Computed values

According to rev-vdW-DF2, the band of the torsion of OH bonded to Hf (mixed with the skeletal bend at Hf bonded to Cl and four O; the lower in wavenumber of 2 such; one mode per cell) at the reacting site before the step O-HfCl(OH)2* + H2O → O-Hf(OH)3* + HCl (earlier: HfCl4 binds at O-H and loses Cl as HCl, then H2O replaces the grafted group's Cl with OH, releasing HCl (twice)) on (101) surface of α-cristobalite SiO2 with 4.9 Q³ silanols/nm² (lateral cell size 1.6 nm²) (remark: such values missed their lab check in r2SCAN+rVV10; less sure, as it couples to atoms that were held) has a harmonic wavenumber of 307 cm-1.